| compound | symmetry | system | method | remark | result |
|---|---|---|---|---|---|
| Ca2Pd6As3 | P31m | - | GGA-PBEsol | - | electronic DOS in a window of about ±0.4 eV centered on the Fermi energy 0.360 states/eV per atom |
| TaW3S7Se | Pm | - | optB88-vdW | - | electronic DOS in a window of about ±0.4 eV centered on the Fermi energy 0.272 states/eV per atom |
| LaPd2Au(001) slab | Pmma | 6.8 Å thick film | HSE06 | - | electronic DOS in a window of about ±0.2 eV centered on the Fermi energy 0.448 states/eV per atom |
| Ta2NbSe6H3 | Cm | - | evGW0@PBEsol | - | computed bandgap 2.4 eV |
| CaScCu2Ga2 | P-3m1 | - | r²SCAN | - | enthalpy of formation -0.5 eV/atom |
| Mg2InSbN4 | Pmn21 | As substituting for Sb, 1 in 4 | r²SCAN | - | computed largest gap near E_F 1.694 eV; computed electronic gap between occupied and empty levels 1.694 eV |
| La3Pd2CuIn3 | P-62m | - | r²SCAN | - | lattice parameter a 7.724 angstrom; unit cell dimension c 4.166 angstrom; theoretical density 8.005 g/cc; average nearest-neighbor distance 2.944 angstrom; smallest interatomic separation 2.780 angstrom |
| Ti3In(001) slab | Pmmn | 10.5 Å thick film | HSE06 | doubtful: it includes the strain energy of another functional's geometry | surface formation energy 1.8 J m⁻² |
| SrNi2Si2N(100) slab | I4/mmm | 3.8 Å thick film | HSE06 | doubtful: it includes the strain energy of another functional's geometry | surface formation energy 1.4 J m⁻² |
| Ba2Pt3PdGa4 | C222 | Sn on the Ga site (site 3 of 3), 1/12 substitution | r²SCAN | - | substitution energy 0.1 eV |
| U2RhC2(001) slab | I4/mmm | 12.3 Å thick film | r²SCAN | - | electronic DOS in a window of about ±0.2 eV centered on the Fermi energy 0.925 states/eV per atom; near-E_F spin polarization 83.64 %; highest spin moment of any atom 1.726 μB |
| BaGeAsP | I212121 | - | PBEsol+D3(BJ) | - | enthalpy of formation -0.6 eV/atom |
| LuIr3B2 | P6/mmm | neutral Lu-site vacancy, cell size N_atoms = 36 | GGA-PBEsol | - | electronic DOS in a window of about ±0.4 eV centered on the Fermi energy 0.356 states/eV per atom |
| Cd5Zn3S7Se | P3m1 | neutral Cd-site vacancy (site 3 of 5), 48-atom cell, chemical potentials of the pure elements | LDA | doubtful: it includes the strain energy of another functional's geometry | formation energy 4.1 eV |
| MgY2CoO6(11-20) slab | R-3 | 8.1 Å thick film | r2SCAN+rVV10 | - | computed bandgap 0.7 eV |
| Pt5Cu | C2/m | (100) surface, 5.8 Å film | HSE06 | - | computed bandgap 0.0 eV |